Calculated properties

At the HSE level, substitutional Pt on the Ga site (PtGa) in zinc-blende gallium arsenide (charge -2, spin 1/2, about Cs symmetry, nucleus: As with 4 Ga at 2.45 to 2.48 Å, 6.26 Å from the atom with the most spin, mean of 2 alike) (remark: the isotropic part lacks core polarization; in a test radical the isotropic part was over 25% off the all-electron value) shows a ⁷⁵As isotropic hfcc of 49.3 MHz and a ⁷⁵As anisotropic HFCC (A∥ − A_iso)/2 of 7.77 MHz.